| Formula | Space group | System | Functional | Result |
|---|---|---|---|---|
| Hf2Ni2AlSb (hafnium nickel aluminum antimonide) | I-42d | - | HSE06+SOC | intrinsic Seebeck coefficient at 300 K -460 μV K⁻¹; intrinsic Seebeck coefficient at 600 K -283 μV K⁻¹; intrinsic Seebeck coefficient at 900 K -235 μV K⁻¹ |
| LaAuO3 (lanthanum gold oxide) | P21/m | - | r²SCAN | maximum phonon frequency 666 cm-1; highest long-wavelength LO phonon frequency ωLO 666 cm-1; DOS-weighted average phonon frequency ωav 308 cm-1; Debye temperature from the mean phonon frequency 592 K; largest phonon band gap 16 cm-1; zero-point vibrational energy (ZPVE) 57.4 meV per atom |
| CaAl4Te7 | Pmn21 | - | r2SCAN+rVV10 | Ca phonon band center 127 cm-1; Al phonon band center 282 cm-1; Te phonon band center 98 cm-1 |
| Pr-Cu-Al compound PrCuAl3 | I4mm | - | r²SCAN | averaged Pr self-IFC 116 N/m; averaged Cu self-IFC 116 N/m; averaged Al self-IFC 110 N/m |
| ScInF6 | R-3 | at 300 K | r²SCAN | upper cut-off frequency enclosing 50% of the integrated spectral thermal conductivity κ(ω) 60 cm-1; upper cut-off frequency enclosing 90% of the integrated spectral thermal conductivity κ(ω) 234 cm-1 |
| Nb2O5 | P21/m | holes | r2SCAN+SOC | largest ratio of power factor to scattering time at 300 K 13 ×10¹⁰ W/(m K² s); largest ratio of power factor to scattering time at 600 K 22 ×10¹⁰ W/(m K² s); largest ratio of power factor to scattering time at 900 K 25 ×10¹⁰ W/(m K² s) |
| Y2MnTe4 (yttrium manganese telluride) | Fd-3m | - | r2SCAN+rVV10 | root-mean-square displacement of Y along one axis at 298 K 0.118 angstrom; root-mean-square displacement of Mn along one axis at 298 K 0.121 angstrom; root-mean-square displacement of Te along one axis at 298 K 0.117 angstrom |
| CsDyZnTe3 (cesium dysprosium zinc telluride) | Cmcm | - | r2SCAN+rVV10 and r2SCAN | hole polaron coupling constant (Froehlich alpha) 1.60; binding energy of the hole polaron 27 meV; hole-polaron mass m_pol 0.59 m_0; average LO phonon energy 17 meV |
| Bi6TeO12 | R-3 | calculated at 300 K | r2SCAN+rVV10 | lattice component of thermal conductivity (κl) 2.4 W/(m K); κ_lat without phonon-isotope scattering 2.4 W/(m K); lattice thermal conductivity κL for 100 nm grains 1.9 W/(m K); lattice thermal diffusivity 1.1 mm²/s; constant-volume heat capacity 2.26 MJ/(m³ K); heat-capacity-weighted relative anharmonic linewidth (% of phonon frequency) 3.6 |
| bismuth germanate (Bi4Ge3O12) | I-43d | - | r²SCAN | max. polar LO freq. 812 cm-1 |
| KSmS2 (potassium samarium sulfide) | R-3m | - | r2SCAN+rVV10 and r2SCAN | average LO phonon energy 36 meV |
| rubidium hexachloroplumbate (Rb2PbCl6) | Fm-3m | electron transport | r2SCAN+SOC | largest ratio of power factor to scattering time at 300 K 2.5 ×10¹⁰ W/(m K² s); largest ratio of power factor to scattering time at 600 K 6.8 ×10¹⁰ W/(m K² s); largest ratio of power factor to scattering time at 900 K 12 ×10¹⁰ W/(m K² s) |